compound; case; functional; remark; result
Hf(OEt)4 adsorbed on TiN(111), with a full layer of O in the places of the next N, and H on one O in three; non-dissociative adsorption, θ = 0.62 nm⁻²; vdW-DF2; "not checked against measurements; an idealized termination; counts from the monomer, though the vapour can be largely dimers; at best metastable, as a reacted form is lower in r2SCAN+rVV10"; adsorption energy, defined as E(adsorbate/surface) − E(surface) − E(free adsorbate) -2.00 eV
Hf(OMe)4 adsorbed on α-cristobalite SiO2(101) with 4.9 single silanols per nm²; non-dissociative adsorption, θ = 0.61 nm⁻²; r2SCAN+rVV10; "this method missed its lab check; counts from the monomer, though the vapour can be largely dimers"; adsorption energy, defined as E(adsorbate/surface) − E(surface) − E(free adsorbate) -1.65 eV
tricarbonyl(2,3-dimethylbutadiene)ruthenium adsorbed on Si(100)-(2×1), with one OH and one H on each dimer, and every OH on the same side of the row; non-dissociative adsorption, θ = 0.85 nm⁻²; rev-vdW-DF2//r2SCAN+rVV10; not checked against measurements; adsorption energy, defined as E(adsorbate/surface) − E(surface) − E(free adsorbate) -0.63 eV
SiHCl3 on hydroxylated monoclinic ZrO2(-111) with 4.5 bridging OH per nm²; non-dissociative adsorption, θ = 0.75 nm⁻²; RPBE-D3//r2SCAN+rVV10; "not checked against measurements; at best metastable, as a reacted form is lower in r2SCAN+rVV10; a bond of the surface opens"; adsorption energy, defined as E(adsorbate/surface) − E(surface) − E(free adsorbate) -1.57 eV
SiH3OC(CH3)(CHC(CH3)(O)) on the (111) surface of platinum; -; r2SCAN+rVV10//rev-vdW-DF2; "the same calculation in rev-vdW-DF2 missed its lab check; a lower, chelated state may have been missed"; "energy of adsorption (negative = exothermic) -1.61 eV; formation energy w.r.t. CH4(g) + H2O(g) + SiH4(g) + H2(g) 4.22 eV"
CO on CO-precovered Ru(0001) (precoverage 9.8 nm⁻²); A = 1.02 nm²; RPBE//rev-vdW-DF2; the same calculation in rev-vdW-DF2 missed its lab check on clean surfaces; "energy of adsorption (negative = exothermic) -0.94 eV; shift in adsorption energy vs. the clean surface (positive if weaker) 0.70 eV"
MeOH adsorbed on hydroxylated monoclinic HfO2(-111), with 2.3 terminal OH and 2.3 bridging OH per nm²; non-dissociative adsorption, θ = 0.76 nm⁻²; RPBE-D3//r2SCAN+rVV10; not checked against measurements; adsorption energy, defined as E(adsorbate/surface) − E(surface) − E(free adsorbate) -1.15 eV
TiCl4 on an initially clean (111) surface of CoSi2, topmost layers Si-Co-Si; non-dissociative adsorption, θ = 0.91 nm⁻²; vdW-DF2; "not checked against measurements; at best metastable, as a reacted form is lower in r2SCAN+rVV10"; adsorption energy, defined as E(adsorbate/surface) − E(surface) − E(free adsorbate) -0.03 eV
Si2H6 on the Si-terminated tetragonal MoSi2(112) surface at an initial O coverage of 7.3 atoms/nm²; A = 1.24 nm²; rev-vdW-DF2; "this method missed its lab check on clean surfaces; the surface itself rearranges; the layer rearranges into a lower form than its reference; may include a further rebuilding of the surface"; "energy of adsorption (negative = exothermic) -0.52 eV; shift in adsorption energy vs. the clean surface (positive if weaker) -0.13 eV"
AlHMe2 adsorbed on bare Mo(110); coverage 0.89 per nm², intact; r2SCAN+rVV10; "this method missed its lab check; partly dissociated, with a bond stretched by over 18%; counts from the monomer, though the vapour can be largely dimers; at best metastable, as a reacted form is lower in r2SCAN+rVV10"; adsorption energy, defined as E(adsorbate/surface) − E(surface) − E(free adsorbate) -2.90 eV
BH3 adsorbed on the Rh(111) surface precovered with 6.0 × 10^14 Cl atoms/cm²; A = 1.01 nm²; RPBE//rev-vdW-DF2; the same calculation in rev-vdW-DF2 missed its lab check on clean surfaces; "energy of adsorption (negative = exothermic) -1.42 eV; shift in adsorption energy vs. the clean surface (positive if weaker) 0.62 eV"
CH2CHCHCCH2 adsorbed on Si-terminated PtSi(011) (axes b < a < c); -; rev-vdW-DF2; this method missed its lab check; "energy of adsorption (negative = exothermic) -2.92 eV; E_f (vs. CH4(g), H2(g)) 4.27 eV"
Zr(NEtMe)4 adsorbed on bare Cu2O(111); non-dissociative adsorption, θ = 0.81 nm⁻²; rev-vdW-DF2//r2SCAN+rVV10; "not checked against measurements; the surface is metastable, as it has a lower form"; adsorption energy, defined as E(adsorbate/surface) − E(surface) − E(free adsorbate) -2.84 eV
SiMe3(OMe) adsorbed on diamond(100)-(2×1), with one H on each dimer atom; non-dissociative adsorption, θ = 0.99 nm⁻²; r2SCAN+rVV10; not checked against measurements; adsorption energy, defined as E(adsorbate/surface) − E(surface) − E(free adsorbate) -0.43 eV
SiH2I2 on am-Al2O3 with a surface OH concentration of 7.2×10¹⁴ cm⁻²; non-dissociative adsorption, θ = 0.90 nm⁻²; rev-vdW-DF2//r2SCAN+rVV10; "not checked against measurements; partly dissociated, with a bond stretched by over 18%; one small patch, and a learned potential made the glass; the surface is metastable, as it has a lower form; a bond of the surface opens"; adsorption energy, defined as E(adsorbate/surface) − E(surface) − E(free adsorbate) -1.15 eV
InMe3 adsorbed on Ge(100)-(2×1), with one Cl on each dimer atom; non-dissociative adsorption, θ = 0.78 nm⁻²; r2SCAN+rVV10; "not checked against measurements; at best metastable, as a reacted form is lower in r2SCAN+rVV10"; adsorption energy, defined as E(adsorbate/surface) − E(surface) − E(free adsorbate) -0.43 eV